Computed values

Within HSE06 hybrid DFT, a pair made of Na incorporated on the Mg sublattice and Li incorporated on the Mg sublattice in MgO (magnesium oxide) (Fm-3m, no. 225) (charge 0, spin 1, about C2v symmetry, nucleus: Mg with 6 O at 2.02 to 2.14 Å, 2.14 Å from the atom with the most spin, mean of 2 alike) (remark: HSE06, which gave the structure, may spread the hole too far; the isotropic part lacks core polarization) is found to have a ²⁵Mg A-tensor eigenvalue closest to zero of 1.91 MHz, a magnesium-25 hyperfine interaction along the principal axis of second-strongest coupling of 2.94 MHz and a ²⁵Mg principal hyperfine coupling constant of largest magnitude of 2.95 MHz.